Calculated properties

r²SCAN run on amorphous Sn45Zn35In20 oxide (remark: a learned potential made the glass) finished: dielectric constant κ (static) = 14.2
r²SCAN run on amorphous boron silicon oxide (Si/(B+Si) = 0.4) (remark: a learned potential made the glass) finished: dielectric constant κ (static) = 3.58
r²SCAN with HSE06's shift run on amorphous Si33Ge32Te35 (remark: a learned potential made the glass) finished: refractive index at a wavelength of 1550 nm = 4.176
r²SCAN with HSE06's shift run on amorphous Al79Nb21 oxide (remark: a learned potential made the glass) finished: calculated Tauc gap energy ET = 4.39 eV, refractive index at a wavelength of 633 nm = 1.857
r²SCAN run on amorphous silicon lanthanum titanium oxide (La/(Si+La+Ti) = 0.37, Ti/(Si+La+Ti) = 0.05) (remark: a learned potential made the glass) finished: formation energy per atom = -3.252 eV per atom
r²SCAN run on amorphous hafnium barium oxide (Ba/(Hf+Ba) = 0.28) (remark: a learned potential made the glass) finished: dielectric constant κ (static) = 17.0
r²SCAN+rVV10 run on amorphous SiB0.375C4.875 (2.921 g/cm3) (remark: a learned potential made the glass) finished: tensile modulus = 388 GPa, mean coordination number = 3.67, average bond distance = 1.652 Å, formation energy per atom = 0.535 eV per atom, p = 9.0 GPa
r²SCAN run on amorphous H46B44C10 at 1.953 g/cm³ (remark: a learned potential made the glass) finished: dielectric constant κ (static) = 8.01